[MS-PBEl] Y5S6 (space group C2/m), +3.38% shear strain between [010] and [001]: density of states within about 0.4 eV of the Fermi level = 0.351 states/eV per atom
[vdW-DF-cx] Ge (space group P43212): shear modulus (Hill average) = 48.29 GPa, Young's modulus (Hill average) = 115.3 GPa, elastic constant C11 = 154.1 GPa, elastic constant C12 = 25.51 GPa, elastic constant C13 = 31.85 GPa; vs expt.: Ge (Fd-3m): Young's modulus = 131.6 GPa (isotropic aggregate from single-crystal elastic data); Ge (cubic, Fd-3m): shear modulus = 53.82 GPa (298 K)
[PBEsol+DMFT] FeNi6Ge (space group P4/mmm), +0.8% uniaxial strain along [001]: largest lasting moment of a d shell in the paramagnet = 2.575 μB, largest instantaneous moment of a d shell = 2.788 μB
[PBEsol+SOC] Hf4B2GeZn (space group P-6m2), on the lattice of Hf4C2GeZn: density of states within about 0.2 eV of the Fermi level = 0.569 states/eV per atom